HSE06 gives Pb substituting for Y (site 2 of 3) in monoclinic Y2O3 (C2/m) (1 in 12) a lattice constant a of 14.05 Å, a lattice constant b of 3.487 Å, a lattice constant c of 8.606 Å, a mean distance from the doped site to its 7 nearest neighbours of 2.458 Å and a change in volume per atom of 1.190 %.
PET-OMAD-S (machine-learned potential) predicts that I_Te in NaCl-type tin monotelluride (1 in 16) has a substitution energy of -0.1 eV.
PBEsol gives Cu3AgZn2Sn2S8 (P1) a volume of 20 Å³/atom.
r2SCAN+D3(BJ) gives neutral Vac_Br (1-fold site) in VS2N3Br2 (P-1) (32-atom cell) a mean outward shift of the defect site's first shell of neighbours of 0.426 Å and a largest shift of a host atom of 1.226 Å.
r2SCAN predicts that Zr4NbN4 (100) (I4/m) (14.1 Å film) has a density of states within about 0.2 eV of the Fermi level of 0.384 states/eV per atom.
r2SCAN+SOC predicts that Tl_In in Ti5In2Bi (I4/mmm) (1 in 8) has a density of states within about 0.4 eV of the Fermi level of 0.879 states/eV per atom.
PBEsol gives neutral H_i in CsRb2BiF6 (R3) (40-atom cell) a largest spin moment on one atom of 0.171 μB.
PBEsol predicts that Ti3TaRu2 (110) (P4/mmm) (8.6 Å film) has a work function of 4.5 eV.
r2SCAN+SOC gives Cl substituting for Te in Y2TeSe (P4mm) (1 in 8) a density of states within about 0.4 eV of the Fermi level of 0.473 states/eV per atom.
PBEsol gives CdZn3S2Se2 (010) (Cm) (7.9 Å film) an electron affinity of 3.9 eV.
r2SCAN predicts that F_O in rhombohedral perovskite LaCuO3 (1 in 24) has a lattice constant a of 5.499 Å, a lattice constant c of 13.25 Å, a mean distance from the doped site to its 2 nearest neighbours of 2.052 Å and a change in volume per atom of 0.954 %.
HSE06+D3(BJ) predicts that a two-dimensional (2D) nanosheet of Zr2TaSe5Te (Cm) (2 layers) has a density of states within about 0.2 eV of the Fermi level of 0.277 states/eV per atom.
rev-vdW-DF2 predicts that the (001) surface of HfTiBi (Pnma) (9.1 Å film) has a density of states within about 0.2 eV of the Fermi level of 1.028 states/eV per atom.
HSE12s gives a (010) slab of aluminium oxide (Al2O3) (P21/c) (12.0 Å film) (remark: doubtful: it includes the strain energy of another functional's geometry) a surface energy of 1.3 J/m2. In experiments on Al2O3 (phase not stated), the mean surface energy is 0.905 J/m² (polycrystal).
r2SCAN predicts that Na substituting for Al in RuAl2 (Fddd) (1 in 32) has a lattice constant a of 4.703 Å, a lattice constant b of 7.981 Å, a lattice constant c of 8.855 Å, a mean distance from the doped site to its 10 nearest neighbours of 2.708 Å and a change in volume per atom of 0.755 %.
r2SCAN predicts that the (111) surface of L12 YPd3 (Pm-3m) (7.0 Å film) has a theoretical band gap of 0.0 eV. Experimentally, bulk YPd3 (Pm-3m) has a band gap of 0 eV (a metal, no gap).